formula	space group	method	atomic volume [Å^3/atom]
K2MgSiS4	I-42m	PET-OMAD-S (machine-learned potential)	23
trigonal Rb2KBr3 (rubidium potassium bromide)	P-3m1	PET-MAD-S 1.6 (machine-learned potential)	40